When the hexagonal BaPdO$_{3}$ (10$\bar{1}$0) surface (P6$_{3}$mc) (9.8 Å thick film) is calculated with r2SCAN+D3(BJ), the electron affinity χ is 2.19 eV.
When an atomically thin sheet of orthorhombic WSTe (Pmma) (1-layer) is calculated with r2SCAN+D3(BJ), the electron affinity χ is 3.76 eV.